{"formula": "monoclinic Sc6C2Se3S", "sg": "C2/m", "xc": "DFT (r2SCAN)", "absorptive part of the interband relative permittivity at 3 eV": 7.7, "absorptive part of the interband relative permittivity at 5 eV": 10}
{"formula": "MnSc2CrO6", "sg": "P21/c", "xc": "r²SCAN+U", "elastic constant C46 [GPa]": -0.9}
{"formula": "hexagonal NiSc6Ge2", "sg": "P-62m", "xc": "DFT (r2SCAN)", "mean Sc Bader volume [Å^3]": 13.6, "mean Ni Bader volume [Å^3]": 32.8, "mean Ge Bader volume [Å^3]": 33.4}
{"formula": "orthorhombic Fe5SrAs3", "sg": "Cmcm", "xc": "DFT (r2SCAN)", "mean Sr Bader volume [Å^3]": 18.6, "mean Fe Bader volume [Å^3]": 12.7, "mean As Bader volume [Å^3]": 22.6}
{"formula": "HfPd6Ag", "sg": "P4/mmm", "xc": "DFT (r2SCAN)", "electronic density of states N(E_F) with SO coupling [per eV per atom]": 0.78}
{"formula": "monoclinic Ag2PS5", "sg": "Cm", "xc": "r²SCAN+rVV10", "width of the hyperbolic frequency range [eV]": 0.20, "mean ε2 over 800–2500 nm (interband only, no Drude term)": 3.7}
{"formula": "trigonal Al2Pt2MgSc", "sg": "P-3m1", "xc": "DFT (r2SCAN)", "average Bader charge of Sc [e]": 1.62, "average Bader charge of Mg [e]": 1.61, "average Bader charge of Pt [e]": -3.24, "average Bader charge of Al [e]": 1.62}
{"formula": "monoclinic InAgBa4", "sg": "C2/c", "xc": "DFT (r2SCAN)", "theoretical E_g [eV]": 0.00}
{"formula": "K2IBr", "sg": "Pmmn", "xc": "r²SCAN+rVV10 shifted to the HSE06 gap", "E_onset (direct absorption, α = 1/μm) [eV]": 5.10, "theoretical absorption threshold measured from the band-gap energy [eV]": 0.13, "E_onset (direct absorption, α = 10/μm) [eV]": 6.18, "direct optical absorption coefficient α at λ = 589 nm [per μm]": 0.00, "ideal PCE at 0.5 μm absorber thickness (direct transitions only) [%]": 0.0}
{"formula": "monoclinic K2LuCO7P", "sg": "P21/m", "xc": "DFT (r2SCAN)", "mean K Bader volume [Å^3]": 19.8, "mean Lu Bader volume [Å^3]": 12.6, "mean C Bader volume [Å^3]": 3.5, "mean P Bader volume [Å^3]": 2.9, "mean O Bader volume [Å^3]": 17.2}
{"formula": "monoclinic Zn2CoY2", "sg": "C2/m", "xc": "DFT (r2SCAN)", "remark": "metallic, and in good metals electrons carry most of the heat", "ratio of bulk to shear moduli (K/G)": 2.63, "longitudinal speed of sound [km s⁻¹]": 4.16, "transverse sound velocity [km s⁻¹]": 2.09, "mean acoustic wave velocity [km s⁻¹]": 2.34, "θ_Debye [K]": 255, "glass limit of κ_lat [W m-1 K-1]": 0.62}
{"formula": "BaSc2O4", "sg": "C2/c", "xc": "DFT (r2SCAN)", "Ba 5p PDOS per atom integrated over occupied states": 5.9, "occupied Ba 5p band center relative to the valence band maximum [eV]": -10.47, "Sc 3d PDOS per atom integrated over occupied states": 1.3, "occupied Sc 3d band center relative to the valence band maximum [eV]": -2.22, "O 2p PDOS per atom integrated over occupied states": 5.1, "occupied O 2p band center relative to the valence band maximum [eV]": -1.68}
{"formula": "trigonal V4Si2CN", "sg": "P-3m1", "xc": "DFT (r2SCAN)", "absorptive part of the interband relative permittivity at 0.5 eV": 63, "absorptive part of the interband relative permittivity at 0.75 eV": 40, "absorptive part of the interband relative permittivity at 1 eV": 49, "absorptive part of the interband relative permittivity at 1.25 eV": 46, "absorptive part of the interband relative permittivity at 1.5 eV": 28, "absorptive part of the interband relative permittivity at 2 eV": 19}
{"formula": "orthorhombic GeAs2", "sg": "Pbam", "xc": "r²SCAN+rVV10", "elastic constant C44 [GPa]": 11.2, "elastic constant C55 [GPa]": 34.1, "elastic constant C66 [GPa]": 15.4}
{"formula": "rhombohedral CrCu3Cs2F12", "sg": "R-3m", "xc": "r²SCAN+U", "minimum Cr–F interatomic distance [Å]": 1.90, "minimum Cu–F interatomic distance [Å]": 1.91, "minimum Cs–F interatomic distance [Å]": 3.13}
{"formula": "tetragonal Ir2SmGe2", "sg": "P4/nmm", "xc": "DFT (r2SCAN)", "mean Sm Bader volume [Å^3]": 17.6, "mean Ir Bader volume [Å^3]": 21.9, "mean Ge Bader volume [Å^3]": 14.3}
{"formula": "YIr3B", "sg": "Pm-3m", "xc": "DFT (r2SCAN)", "incompressibility [GPa]": 236}
{"formula": "tetragonal Zn2IrRh3", "sg": "P4/mmm", "xc": "DFT (r2SCAN)", "Rh 4d PDOS per atom integrated over occupied states": 8.5, "rhodium 4d band centre (filled states only, Fermi level at zero) [eV]": -2.63, "Ir 5d PDOS per atom integrated over occupied states": 7.8, "iridium 5d band centre (filled states only, Fermi level at zero) [eV]": -3.74, "Zn 3d PDOS per atom integrated over occupied states": 10, "zinc 3d band centre (filled states only, Fermi level at zero) [eV]": -7.15}
{"formula": "SrAl2Se2S2", "sg": "Cccm", "xc": "r²SCAN+rVV10", "m*_h,∥c [mₑ]": 0.39, "hole eff. mass (a direction) [mₑ]": 1.5, "hole effective mass along b [mₑ]": 4.7}
{"formula": "monoclinic Co3Zr4Ge", "sg": "Pm", "xc": "DFT (r2SCAN)", "mean Zr Bader volume [Å^3]": 14.9, "mean Co Bader volume [Å^3]": 18.5, "mean Ge Bader volume [Å^3]": 21.9}
{"formula": "orthorhombic RuNiCa", "sg": "Imma", "xc": "DFT (r2SCAN)", "μ_0M [T]": 0.19, "Fermi-level spin polarization [%]": -39}
{"formula": "orthorhombic AgRb2H3", "sg": "Fmmm", "xc": "r²SCAN+rVV10", "DOS effective mass m_d* of the conduction band [mₑ]": 0.49, "N_c at 300 K [cm^-3]": 8.7e+18, "CB1–CB2 separation [eV]": 1.28, "hole effective mass [mₑ]": 2.3, "effective hole mass for density of states calculations [mₑ]": 2.6, "300 K effective density of valence-band states N_V [cm^-3]": 1.1e+20}
{"formula": "monoclinic PaAc2Cs3Te6", "sg": "C2/m", "xc": "r²SCAN+rVV10", "Cs 5p PDOS per atom integrated over occupied states": 6.0, "cesium 5p band centre (filled states only, Fermi level at zero) [eV]": -10.25, "Ac 6d PDOS per atom integrated over occupied states": 1.9, "Ac 5f PDOS per atom integrated over occupied states": 0.4, "actinium 5f band centre (filled states only, Fermi level at zero) [eV]": -4.05, "Pa 6d PDOS per atom integrated over occupied states": 2.1}
{"formula": "monoclinic Pd4Rh2W", "sg": "C2/m", "xc": "DFT (r2SCAN)", "volume-normalized absorption cross section of a small nanosphere in water (400–700 nm) [μm²/μm³]": 8.1, "volume-normalized absorption cross section of a small nanosphere in water (700–1350 nm) [μm²/μm³]": 2.7}